Calculated properties

C13H14N2 [P-1]
functional: r2SCAN+rVV10
ΔE(VB1–VB2): 0.08 eV

Br2Cs3F6Sb [C2/m]
functional: r²SCAN
ΔE(VB1–VB2): 0.04 eV

DyHo3Rb4Se8 [R-3m]
functional: r2SCAN+rVV10
ΔE(VB1–VB2): 0.00 eV

CaYAgTe2Se [Cmcm]
functional: r2SCAN+rVV10
ΔE(VB1–VB2): 0.03 eV

K4Au3I [R-3m]
functional: r²SCAN
ΔE(VB1–VB2): 1.92 eV

barium bromoiodide [Pnma]
functional: r2SCAN+rVV10
ΔE(VB1–VB2): 0.07 eV

ZrAs2O7 [C2/c]
functional: r²SCAN
ΔE(VB1–VB2): 0.00 eV

Ga6GeTe10 [C2]
functional: r2SCAN+rVV10
ΔE(VB1–VB2): 0.06 eV

ClF2LiPb [Cmcm]
functional: r²SCAN
ΔE(VB1–VB2): 0.00 eV

LiCa2C3H [P4/mbm]
functional: r²SCAN
ΔE(VB1–VB2): 1.90 eV

Ce2O6Th [I4/mmm]
functional: r²SCAN
ΔE(VB1–VB2): 0.14 eV

AcCl6Fr2Na [Fm-3m]
functional: r2SCAN+rVV10
ΔE(VB1–VB2): 0.00 eV

Ag4Se4Ti [I-42m]
functional: r2SCAN+rVV10
ΔE(VB1–VB2): 0.10 eV

FNdTe [P4/nmm]
functional: r²SCAN
ΔE(VB1–VB2): 0.00 eV

CH5N5O [Fdd2]
functional: r2SCAN+rVV10
ΔE(VB1–VB2): 0.00 eV

BaSrBiSbO6 [P-1]
functional: r²SCAN
ΔE(VB1–VB2): 0.10 eV

C13H12F3NO2 [P21]
functional: r2SCAN+rVV10
ΔE(VB1–VB2): 0.03 eV

HoKS2 [R-3m]
functional: r2SCAN+rVV10
ΔE(VB1–VB2): 0.00 eV

Ba5Br2Ge2 [Cmce]
functional: r2SCAN+rVV10
ΔE(VB1–VB2): 0.00 eV

Ca5P3H [P63/mcm]
functional: r²SCAN
ΔE(VB1–VB2): 1.39 eV

Ba2MgTe3 [Pnma]
functional: r2SCAN+rVV10
ΔE(VB1–VB2): 0.00 eV

OS2Sr3 [P-3m1]
functional: r²SCAN
ΔE(VB1–VB2): 0.00 eV

BeCl2H12N4 [Pna2_1]
functional: r2SCAN+rVV10
ΔE(VB1–VB2): 0.00 eV

C18H12Lu2O14 [P-1]
functional: r2SCAN+rVV10
ΔE(VB1–VB2): 0.22 eV